Au1 Cu1 Ge2 La1 (space group I-4m2), neutral point defect La_i, 25-atom cell, from the pure elements by PET-OMAD-S (machine-learned potential) => defect formation enthalpy ΔHf 2.3 eV
Ba2 Na1 Ni3 O6 (space group Fmmm), neutral point defect Va_Ba (8-fold site), 24-atom cell, from the pure elements by DFT (PBEsol) => defect formation enthalpy ΔHf 6.6 eV
Al1 La1 Pd4 (space group Cmmm), neutral point defect La_i, 36-atom cell, from the pure elements by HSE06 hybrid DFT (remark: doubtful: it includes the strain energy of another functional's geometry) => defect formation enthalpy ΔHf 2.1 eV
Nb3 Se5 (space group P1), neutral point defect Va_Nb (site 5 of 6), 48-atom cell, Nb-rich by rev-vdW-DF2 (remark: doubtful: it includes the strain energy of another functional's geometry) => defect formation enthalpy ΔHf 3.6 eV